{"compound": "In6TeO12", "space_group": "R-3", "method": "HSE", "average volume per atom [Å³/atom]": 12.3}
{"compound": "S3O3F8", "space_group": "P1", "method": "r2SCAN+D4", "average volume per atom [Å³/atom]": 14.1}
{"compound": "Ga2Ba7Sb6", "space_group": "R3", "method": "r²SCAN", "E_form [eV/atom]": -1.15}
{"compound": "NaInO2", "space_group": "R-3m", "method": "GGA-PBE", "E_form [eV/atom]": -1.62}